{"compound": "amorphous InGaZnO4 cooled from the melt at 270 K/ps", "system": "In atom (bonded to 6 O; 3.84 Å from the defect) at an O vacancy holding two H (charge +2; as one H on metal and a hydroxyl; the missing O was bonded to 2 In, 1 Ga and 1 Zn; nearest metals Ga at 1.7 Å, Zn at 2.2 Å, In at 2.3 Å, In at 2.3 Å and In at 3.7 Å)", "method": "LAK on r2SCAN geometries", "remark": "such values missed their lab check, which had only other elements; a learned potential made the glass; the sign means little, as η is near 1", "quadrupole coupling C_Q of ¹¹⁵In [MHz]": -154}